DFT results

| formula | space group | method | peak center of the strongest Raman line [cm-1] | Raman peak area percent (strongest line) | scattering efficiency of the strongest Raman line [×10⁻⁹ per cm per sr] | differential Raman cross section per unit volume summed over all lines [×10⁻⁹ per cm per sr] | orientationally averaged clamped-ion permittivity | experimental value |
|---|---|---|---|---|---|---|---|---|
| Mg5Te4Se | P3m1 | r2SCAN+rVV10 and r2SCAN | 238 | 29 | 39 | 140 | 4.86 | - |
| InP (indium monophosphide) | - | r2SCAN+rVV10 and r2SCAN | 300 | 100 | 900 | 900 | 9.62 | electronic permittivity 9.6 (300 K) |
| Na5WO4N | Cmc21 | DFT (r2SCAN) | 931 | 54 | 130 | 250 | 3.00 | - |
| GaAl2P3 | Cc | DFT (r2SCAN) | 334 | 18 | 100 | 570 | 7.97 | - |
| KLiSi2O5 | P21 | DFT (r2SCAN) | 557 | 12 | 8.3 | 71 | 2.40 | - |
| Ge2Se3S | Cm | r2SCAN+rVV10 and r2SCAN | 248 | 40 | 3700 | 9200 | 5.40 | - |
| rippite (KNbSi2O7) | - | DFT (r2SCAN) | 713 | 49 | 350 | 700 | 3.01 | - |
| CdAlSbSe | R3m | r2SCAN+rVV10 and r2SCAN | 324 | 31 | 660 | 2100 | 8.15 | - |
| Ca4HoO(BO3)3 | Cm | DFT (r2SCAN) | 941 | 15 | 11 | 76 | 3.03 | - |
| ZrPdSn | F-43m | DFT (r2SCAN) | 195 | 73 | 7300 | 9900 | 18.29 | - |
| ZnSiAsP | Cc | DFT (r2SCAN) | 281 | 28 | 920 | 3300 | 10.21 | - |
| Er3GaS6 | Cmc21 | DFT (r2SCAN) | 255 | 9 | 170 | 1800 | 6.02 | - |
| CaBi2Se4 | R-3m | r2SCAN+rVV10 and r2SCAN | 54 | 33 | 12000 | 37000 | 10.39 | - |
| Sr(OH)2·H2O | Pmc21 | r2SCAN+rVV10 and r2SCAN | 3757 | 25 | 55 | 220 | 2.61 | - |
| Te2O3F2 | P-1 | r2SCAN+rVV10 and r2SCAN | 686 | 20 | 490 | 2400 | 4.02 | - |
| Cd2Si2AsP3 | C2 | DFT (r2SCAN) | 85 | 16 | 320 | 2000 | 10.01 | - |
| α-cuprous aluminum chloride | - | DFT (r2SCAN) | 345 | 31 | 110 | 360 | 2.91 | - |
| MgZrWO6 | P42nm | DFT (r2SCAN) | 860 | 20 | 190 | 930 | 4.86 | - |
| Pr3WO6(BO3) | P63 | DFT (r2SCAN) | 820 | 18 | 100 | 590 | 4.15 | - |
| DyNiBi | F-43m | DFT (r2SCAN) | 166 | 57 | 27000 | 47000 | 19.79 | - |
| Mg2SnSiAs4 | I-4 | r2SCAN+rVV10 and r2SCAN | 184 | 29 | 2200 | 7700 | 9.17 | - |
| Zn2Si2As3P | C2 | DFT (r2SCAN) | 287 | 19 | 730 | 3700 | 10.58 | - |
| Mg3TeO6 (magnesium orthotellurate) | R3 | DFT (r2SCAN) | 719 | 76 | 270 | 350 | 3.23 | - |
| Ca2Sn3O8 | C2/m | DFT (r2SCAN) | 629 | 37 | 89 | 240 | 3.44 | - |
| beta-NaFeO2-type zinc germanium dinitride | - | DFT (r2SCAN) | 612 | 77 | 410 | 530 | 5.52 | - |
| SrMgZnF6 | P-31c | DFT (r2SCAN) | 452 | 46 | 6.9 | 15 | 2.07 | - |
| 1T-zirconium disulphide | - | r2SCAN+rVV10 and r2SCAN | 323 | 80 | 3700 | 4600 | 8.09 | electronic permittivity 9.23 (in the basal plane, infrared reflectivity) |
| baddeleyite (zirconium oxide) | - | DFT (r2SCAN) | 467 | 17 | 150 | 890 | 4.86 | ZrO2 (phase not stated): electronic permittivity 4.8 (from refractive index squared) |
| HfSnSi2O7 | C2 | DFT (r2SCAN) | 184 | 16 | 63 | 400 | 3.82 | - |
| MgCdZn2O4 | I-42m | DFT (r2SCAN) | 487 | 39 | 98 | 250 | 4.20 | - |
| AuGeP | C2 | DFT (r2SCAN) | 325 | 21 | 13000 | 60000 | 19.93 | - |
| Ag3AsS4 (silver tetrathioarsenate) | I-42m | DFT (r2SCAN) | 341 | 68 | 61000 | 90000 | 8.03 | - |